Computed values

Compound  Symmetry  System  Functional  Remark  Result  measured
In4PAs3  I-42m  -  PBE  -  bulk modulus 51 GPa  -
BaHgF4  R-3m  at 8 GPa  PBE  -  volume 16.3 Å³ per atom  -
titanium nitride TiN  -  -  PBE  -  density of states within about 0.2 eV of the Fermi level 0.421 states/eV per atom; mean Fermi velocity 7.060 10⁵ m/s; shear modulus (Hill average) 188.0 GPa; Young's modulus (Hill average) 460.5 GPa; elastic constant C11 578.3 GPa; elastic constant C12 128.9 GPa  shear modulus = 210 GPa (polycrystal, 298 K), Young's modulus = 440 GPa, C11 = 631 GPa (cubic), C12 = 165 GPa (cubic)
SeTe<sub>3</sub>W<sub>2</sub>  P3m1, trigonal  +3.6% biaxial strain in the (0001) plane  rVV10  without LO-TO splitting  highest zone-center phonon frequency 246 cm⁻¹  -
NbMo2S3Se3  -  sheet, +0.5% biaxial strain in its plane  CHGNet 0.3.0 (machine-learned potential)  -  energy relative to the unstrained cell 0.647 meV/atom; mean in-plane stress, positive in tension 0.615 N/m  -
indium gallium oxide InGaO<sub>3</sub>  R-3, rhombohedral  -2.4% biaxial strain in the (0001) plane  HSE06@PBE  -  computed smallest direct gap 3.597 eV  unstrained InGaO3 (β-Ga2O3 type, C2/m): band gap = 3.3 eV (approximate)
AlBN2  P3m1  -  SCAN  -  computed band gap 4.85 eV  -
Au-Ni compound AuNi  P4/mmm, tetragonal  -  MS2  -  density of states within about 0.2 eV of the Fermi level 0.796 states/eV per atom; spin polarisation near the Fermi level -60.64 %; largest spin moment on one atom 0.816 μB  -
Br<sub>6</sub>Cs<sub>2</sub>CuSb  P4/mmm, tetragonal  -  WC  -  formation energy -1.25 eV per atom  -
HfWO5  Pmn21  -3.6% uniaxial strain along [100]  PBE  -  lattice constant a 3.722 Å; lattice constant b 3.952 Å; lattice constant c 13.62 Å; density 7.329 g/cm³; mean distance to the nearest neighbour 1.897 Å; shortest distance from W to its first shell of neighbours 1.777 Å  -
Sn4S3Se3Te2  P3m1  on the lattice of Mo4S3Se3Te2  optB88-vdW  -  density of states within about 0.4 eV of the Fermi level 0.454 states/eV per atom  -
Sr2ZrTiO6  P4/mcc  +3% biaxial strain in the (001) plane  PBEsol  -  energy relative to the unstrained cell 20.28 meV/atom; mean in-plane stress, positive in tension 8.413 GPa  -
β-N<sub>4</sub>Si<sub>3</sub>  -  +2.25% biaxial strain in the (0001) plane, other dimensions held  GFN1-xTB (tight binding)  -  computed band gap 4.40 eV  unstrained N4Si3 (amorphous): band gap = 5.0 eV (stoichiometric)
Ni-Ag-Cu-Sn compound Ni<sub>4</sub>AgCuSn<sub>2</sub>  R-3m, rhombohedral  +2.25% uniaxial strain along [0001]  PBEsol  -  density of states within about 0.2 eV of the Fermi level 0.523 states/eV per atom; energy relative to the unstrained cell 3.798 meV/atom; uniaxial stress, positive in tension 3.989 GPa  -
GaAlO3  R3  -  MACE-MPA-0 (machine-learned potential)  -  formation energy -2.57 eV per atom  -
ClNZr  -  free-standing 2D crystal  LDA (VWN)  -  computed smallest direct gap 1.773 eV  -
Ni-Cu compound NiCu<sub>2</sub>  Fm-3m, cubic  -  r2SCAN+rVV10  -  formation energy 0.52 eV per atom  -
cobalt hafnium zirconium silicide Co<sub>4</sub>HfZrSi<sub>4</sub>  C2/m, monoclinic  -1% biaxial strain in the (010) plane  WC  -  density of states within about 0.2 eV of the Fermi level 0.539 states/eV per atom  -
MoSSe  P-6m2, hexagonal  -  LDA  -  volume 18.2 Å³ per atom  -
GePt<sub>4</sub>Si<sub>3</sub>  Pm, monoclinic  -2.4% biaxial strain in the (100) plane  SevenNet-l3i5 (machine-learned potential)  -  volume 15.6 Å³ per atom  -
Zr-Cr-Ga compound Zr<sub>4</sub>CrGa<sub>3</sub>  I4/mcm, tetragonal  -  PBE  -  volume 18.8 Å³ per atom  -
Ru-Co-Sn-Al compound RuCoSnAl  P4mm, tetragonal  -1% biaxial strain in the (001) plane  r²SCAN  -  density of states within about 0.2 eV of the Fermi level 0.313 states/eV per atom; spin polarisation near the Fermi level 29.96 %; largest spin moment on one atom 0.849 μB  -
Ba3Ga3Si2NbO14  P321  +1.8% shear strain between [1-100] and [0001]  PBEsol  -  energy relative to the unstrained cell 0.784 meV/atom; shear stress 0.983 GPa  -
O<sub>3</sub>SiZn  Pnma, orthorhombic  -  SevenNet-0 (machine-learned potential)  -  lowest optical phonon at the zone centre (negative if imaginary) 113.3 cm⁻¹  -